Computed values

HSE predicts that a Si atom (bonded to 1 H at 1.74 Å and 4 C at 1.90 to 1.98 Å; bonded to the added H; 3.2 Å into the 4H-SiC from the interface at the Si face (0001) of 4H-SiC) at interstitial H (charge -1; 2.5 Å into the 4H-SiC from the interface at the Si face (0001) of 4H-SiC) in a stack of nitrided 4H-SiC/SiO2 stack with (0001) and (000-1) interfaces (remark: one small model of the interface) has an IAO atomic charge of silicon in the electronic ground state of 1.05 e.
HSE gives a Si atom (bonded to 4 O at 1.61 to 1.62 Å; bonded to the added O; 3.4 Å into the amorphous SiO2 from the interface) at interstitial O (charge -1; spin moment 1 μB; 4.1 Å into the amorphous SiO2 from the interface) in a stack of SiO2/Si(001) under 1.5% biaxial compressive strain (remark: one small model of the interface; includes a wider rearrangement of the stack; atoms move off their sites; a lower structure may be missing) an IAO atomic charge of silicon in the electronic ground state of 1.83 e.
HSE predicts that a Si atom (bonded to 1 H at 1.63 Å, 3 Ge at 2.36 to 2.53 Å and 1 Si at 2.37 Å; bonded to the added H; 6.2 Å into the Si0.5Ge0.5 from the Si0.5Ge0.5/SiO2 interface at the channel's upper face) at interstitial H (charge -1; 7.2 Å into the Si0.5Ge0.5 from the Si0.5Ge0.5/SiO2 interface at the channel's upper face) in a stack of HfO2/SiO2 bilayer on (001)-oriented Si0.5Ge0.5 epitaxially strained to the Si lattice (remark: one small model of the interface; the alloy is an ordered stand-in) has an IAO atomic charge of silicon in the electronic ground state of 0.16 e.
HSE gives a Si atom (bonded to 4 O at 1.60 to 1.75 Å; 2.7 Å from the defect's centre; 2.7 Å into the amorphous SiO2 from the interface) at an O vacancy (charge +2; 4.3 Å into the amorphous SiO2 from the interface) in a stack of SiO2/GaN(1-100) (remark: one small model of the interface) an IAO atomic charge of silicon in the electronic ground state of 1.83 e.
HSE predicts that a Si atom (bonded to 3 Si at 2.35 to 2.55 Å and 1 Ge at 2.47 Å; 2.1 Å from the defect's centre; 7.8 Å into the Si0.75Ge0.25 from the interface) at a Si vacancy (charge -2; 8.9 Å into the Si0.75Ge0.25 from the interface) in a stack of Si0.75Ge0.25(001)/SiO2 heterostructure with the Si0.75Ge0.25 epitaxially strained to Si (remark: one small model of the interface; the alloy is an ordered stand-in) has an IAO atomic charge of silicon in the electronic ground state of -0.06 e.
HSE gives a Si atom (bonded to 4 O at 1.59 to 1.77 Å; 2.9 Å from the defect's centre; 1.5 Å into the amorphous SiO2 from the Si/SiO2 interface at the channel's lower face) at an O vacancy (charge +2; 2.3 Å into the amorphous SiO2 from the SiO2/Hf0.5Zr0.5O2 interface nearest the channel's lower face) in a stack of Hf0.5Zr0.5O2/SiO2 gate stack on Si(001) (remark: one small model of the interface; includes a wider rearrangement of the stack; atoms move off their sites) an IAO atomic charge of silicon in the electronic ground state of 1.82 e.